DFT results

According to r²SCAN+rVV10, LiSrGdSe3 in C2/m has a splitting between the top valence band and the next same-spin band of 0.13 eV.